Calculated properties

β-Si3N4 (space group P63/m), Ge on Si's site next to a vacancy of N, charge -2, spin 1/2, on the N site with 3 Si at a mean 1.74 Å, about Cs symmetry, nucleus: N with 3 Si at 1.71 to 1.78 Å, 3.78 Å from the atom with the most spin, mean of 2 alike
functional: HSE06
p-orbital spin population in the atom's PAW sphere: 0.018 electrons